DFT results

r2SCAN+rVV10 on rev-vdW-DF2 geometries gives an ordered monolayer of the thiol C4H10S (R-SH → RS* + ½ H2, R = butyl) on pristine (111) facet of Pt (molecular coverage 5 nm⁻², 1 per periodic cell) (remark: this kind of calculation missed its lab check; such changes were mostly too negative) a WF shift vs. uncoated substrate of -2.32 eV. r2SCAN+rVV10 on rev-vdW-DF2 geometries gives an ordered monolayer of the carboxylic acid C13H23F3O2 (R-COOH → RCOO* + ½ H2, R = 12,12,12-trifluorododecyl) on pristine (110) facet of Mo (molecular coverage 4.77 nm⁻², 1 per periodic cell) (remark: this kind of calculation missed its lab check; such changes were mostly too negative; a carboxylate has bent over, and binds through its carbon too) a WF shift vs. uncoated substrate of 0.51 eV. rev-vdW-DF2 predicts that an ordered monolayer of the thiol C12H23F3S (R-SH → RS* + H*, R = 12,12,12-trifluorododecyl, H* on a surface anion) on bare (001) surface of the monoclinic polymorph of WO3 (molecular coverage 3.69 nm⁻², 2 per periodic cell) (remark: this kind of calculation missed its lab check; such changes were mostly too negative; protons moved, so the layer isn't quite the equation's product) has a work function change upon coating (vacuum level shift, no band bending) of 0.13 eV. BEEF-vdW on rev-vdW-DF2 geometries predicts that an ordered monolayer of the carboxylic acid C13H10O2 (R-COOH → RCOO* + H*, R = biphenyl-4-yl, H* on a surface anion) on bare anatase TiO2(101) (5.17 molecules per nm², 2 per cell) (remark: this kind of calculation missed its lab check; such changes were mostly too negative; protons moved, so the layer isn't quite the equation's product) has a work function change upon coating (vacuum level shift, no band bending) of -2.16 eV. optB88-vdW on rev-vdW-DF2 geometries predicts that an ordered monolayer of the phosphonic acid C6H7O3P (R-PO(OH)2 → RPO3H* + ½ H2, R = phenyl) on pristine (0001) facet of Ru (molecular coverage 3.97 nm⁻², 2 per periodic cell) (remark: this kind of calculation missed its lab check; such changes were mostly too negative; noisy by about 0.05 eV) has a WF shift vs. uncoated substrate of -2.62 eV. rev-vdW-DF2 gives an ordered monolayer of the thiol C12H23F3S (R-SH → RS* + ½ H2, R = 12,12,12-trifluorododecyl) on pristine (100) facet of Cu (molecular coverage 3.16 nm⁻², 1 per periodic cell) (remark: this kind of calculation missed its lab check; without the metal adatoms that real thiolates bind; such changes were mostly too negative) a WF shift vs. uncoated substrate of -0.72 eV. optB88-vdW on rev-vdW-DF2 geometries gives an ordered monolayer of the thiol C10H5F17S (R-SH → RS* + ½ H2, R = 1H,1H,2H,2H-perfluorodecyl) on pristine (110) facet of W (molecular coverage 2.83 nm⁻², 1 per periodic cell) (remark: this kind of calculation missed its lab check; such changes were mostly too negative; noisy by about 0.05 eV) a WF shift vs. uncoated substrate of -0.07 eV. optB88-vdW on rev-vdW-DF2 geometries predicts that an ordered monolayer of the phosphonic acid C10H6F17O3P (R-PO(OH)2 → RPO3H* + H*, R = 1H,1H,2H,2H-perfluorodecyl, H* on a surface anion) on bare (0001) surface of α-Al2O3 (molecular coverage 3.41 nm⁻², 2 per periodic cell) (remark: this kind of calculation missed its lab check; such changes were mostly too negative; protons moved, so the layer isn't quite the equation's product; includes a rearrangement of the surface) has a work function change upon coating (vacuum level shift, no band bending) of 1.50 eV. BEEF-vdW on rev-vdW-DF2 geometries gives an ordered monolayer of the alkyne C6H10 (Si-H* + R-C≡CH → Si-CH=CHR*, R = butyl) on H-passivated Si(111) surface with one H per top-layer Si (molecular coverage 3.13 nm⁻², 2 per periodic cell) (remark: this kind of calculation missed its lab check; such changes were mostly too negative) a work function change upon coating (vacuum level shift, no band bending) of -0.82 eV. optB88-vdW on rev-vdW-DF2 geometries predicts that an ordered monolayer of the aminosilane C10H17NSi (O-H* + R-SiMe2(NMe2) → O-SiMe2R* + HNMe2, R = phenyl) on hydroxylated α-quartz SiO2(0001) (9.7 geminal silanols/nm²) (molecular coverage 2.44 nm⁻², 2 per periodic cell) (remark: this kind of calculation missed its lab check; such changes were mostly too negative) has a work function change upon coating (vacuum level shift, no band bending) of -1.01 eV. r2SCAN+rVV10 on rev-vdW-DF2 geometries gives an ordered monolayer of the carboxylic acid C13H10O2 (R-COOH → RCOO* + H*, R = biphenyl-4-yl, H* on a surface anion) on bare (-111) surface of the monoclinic polymorph of HfO2 (molecular coverage 2.29 nm⁻², 1 per periodic cell) (remark: this kind of calculation missed its lab check; such changes were mostly too negative) a work function change upon coating (vacuum level shift, no band bending) of -1.55 eV. r2SCAN+rVV10 on rev-vdW-DF2 geometries predicts that an ordered monolayer of the phosphonic acid C18H39O3P (R-PO(OH)2 → RPO3H* + H*, R = octadecyl, H* on a surface anion) on bare wurtzite ZnO(10-10) (molecular coverage 2.98 nm⁻², 1 per periodic cell) (remark: this kind of calculation missed its lab check; such changes were mostly too negative) has a work function change upon coating (vacuum level shift, no band bending) of -0.48 eV. BEEF-vdW on rev-vdW-DF2 geometries predicts that an ordered monolayer of the phosphonic acid C10H6F17O3P (R-PO(OH)2 → RPO3H* + ½ H2, R = 1H,1H,2H,2H-perfluorodecyl) on pristine (111) facet of Ag (molecular coverage 2.32 nm⁻², 1 per periodic cell) (remark: this kind of calculation missed its lab check; such changes were mostly too negative) has a WF shift vs. uncoated substrate of 0.94 eV. optB88-vdW on rev-vdW-DF2 geometries predicts that an ordered monolayer of the amine C4H11N (R-NH2 → RNH2*, R = butyl) on bare (-111) surface of the monoclinic polymorph of ZrO2 (molecular coverage 4.51 nm⁻², 2 per periodic cell) (remark: this kind of calculation missed its lab check; such changes were mostly too negative) has a work function change upon coating (vacuum level shift, no band bending) of -2.52 eV. BEEF-vdW on rev-vdW-DF2 geometries gives an ordered monolayer of the phosphonic acid C12H27O3P (R-PO(OH)2 → RPO3H* + ½ H2, R = dodecyl) on bare Ir(111) (5.24 molecules per nm², 1 per cell) (remark: this kind of calculation missed its lab check; such changes were mostly too negative) a WF shift vs. uncoated substrate of -2.60 eV. rev-vdW-DF2 gives an ordered monolayer of the thiol C10H5F17S (R-SH → RS* + ½ H2, R = 1H,1H,2H,2H-perfluorodecyl) on pristine (110) facet of Ta (molecular coverage 3.26 nm⁻², 1 per periodic cell) (remark: this kind of calculation missed its lab check; such changes were mostly too negative) a WF shift vs. uncoated substrate of -0.13 eV.